Simulation summary

* CaB5O7F3 (space group Cmc21): r²SCAN upper limit of the phonon spectrum 1514 1/cm, maximum ω_LO(Γ) 1500 1/cm, average phonon frequency ⟨ω⟩ 625 1/cm, Debye temperature θ_D from the average phonon frequency 1199 K, widest gap in the phonon density of states 79 1/cm, zero-point vibrational energy (ZPVE) 116.2 meV/atom